DFT results

MACE-MPA-0 (machine-learned potential) run on In3SbSe2 (I4/mmm), +2.4% uniaxial deformation along [110] (remark: without LO-TO splitting) finished: highest zone-center phonon = 129 cm-1
r²SCAN+D3(BJ)-ATM run on LuSc2AlO6 (R3) finished: electron effective mass = 1.82 m_e
r²SCAN run on TaVMoRu (P4mm) (remark: without LO-TO splitting) finished: highest zone-center phonon = 314 cm-1
GGA-PBEsol run on Mn3Pt2 (P4/mmm), keeping the Mn3Ni2 lattice finished: density of states within about 0.2 eV of the Fermi level = 1.265 states/eV per atom, spin polarisation near the Fermi level = 17.75 %, largest spin moment on one atom = 3.096 μB
r²SCAN run on RbSrCaO6I (R3), pressurized to 10 GPa finished: calculated smallest direct gap = 4.500 eV
HSE run on ordered Hf0.5Zr0.5GeO4 (Cm), pressurized to 15 GPa finished: calculated band gap = 6.0 eV
HSE run on MgAu2ZnAl (P3m1) finished: lowest optical phonon at the zone centre (negative if imaginary) = 71.66 cm⁻¹
GGA-PBEsol run on LiPS (P2_1/m) finished: formation energy = -0.7 eV/atom